First-principles data

crystal, case, functional, remark, result
non-crystalline Ga-Zn oxide of metal composition Ga:Zn = 1:2, "O atom (bonded to 3 Zn at 1.88 to 1.90 Å), sample 1, generated by quenching, no defect introduced", HSE06 on r2SCAN geometries, such values missed their lab check; a learned potential made the glass, NQCC C_Q for ¹⁷O 4.09 MHz
ZrCl4 on Si(111) terminated by one H atom per surface Si atom, "molecular adsorption, coverage 0.87 nm⁻²", CCSD(T)-corrected RPA+rSE//r2SCAN+rVV10, not checked against measurements, adsorption energy E_ads (negative = exothermic) -0.40 eV
As dangling bond (back-bonded to two Ga and one Al) near the Al2O3/As-terminated GaAs(001) interface, "1.0 Å into the GaAs from interface 2, the lower As-terminated (001) face of GaAs against Al2O3, total charge +1, reaction: As-H + H on an anion → bare As + H2", r2SCAN + harmonic transition-state theory, "one path at one site in one model; the bonds that change differ from those named; an end point may not be fully relaxed; more than one step, with one saddle converged; a lower spin state wasn't relaxed; only H's modes are counted, with one too many at the saddle; no tunnelling; not checked against measurements", hydrogen/deuterium rate ratio of the back reaction at 125 °C 1.1; hydrogen/deuterium rate ratio of the back reaction at 400 °C 1.0
the reaction CH2C(O)O* → CHC(O)O* + H* on Ru(10-15), -, harmonic transition-state theory on r2SCAN+rVV10//rev-vdW-DF2, the same calculation in rev-vdW-DF2 missed its lab check on barriers, "log10 of the forward rate constant in s⁻¹ at 200 °C 8.6; log10 of the forward rate constant in s⁻¹ at 300 °C 9.4; log10 of the forward rate constant in s⁻¹ at 400 °C 10.0; lg(k_rev/s⁻¹) at 300 °C, site-normalised, unit coverages 6.7"